- SrNb₂Ir₂ (I4/mmm, no. 139): r2SCAN average net Bader charge per Sr atom 1.34 e, average net Bader charge per Nb atom 1.16 e, average net Bader charge per Ir atom -1.83 e
- Cs₄Th₃PuS₈ (R3̄m, no. 166): r2SCAN+rVV10 average net Bader charge per Cs atom 0.73 e, average net Bader charge per Th atom 2.19 e, average net Bader charge per Pu atom 1.60 e, average net Bader charge per S atom -1.39 e
- Pd₄Sn (Fdd2, no. 43): r2SCAN average net Bader charge per Pd atom -0.22 e, average net Bader charge per Sn atom 0.86 e
- MgScVO₄ (C2/m, no. 12): r2SCAN+U average net Bader charge per Mg atom 1.75 e, average net Bader charge per Sc atom 2.07 e, average net Bader charge per V atom 1.93 e, average net Bader charge per O atom -1.44 e